Calculated properties

Formula, System, Functional, Remark, Relaxed depth of the retained N below the topmost host atom (negative if above) [Å], "Number of lost slab bonds between the atoms that remain, after relaxing", Count of newly formed bonds among the remaining slab atoms after relaxation
"reconstructed, unterminated β-Si3N4(0001) slab", "one impact of a neutral 25 eV N atom, incident along the normal, on a line that passes 1.78 Å from N 0.8 Å below the top and 0.46 Å from Si 1.9 Å below the top, slab at 0 K", r2SCAN molecular dynamics, "not checked against measurements; one trajectory, not a mean", -1.0, 3, 1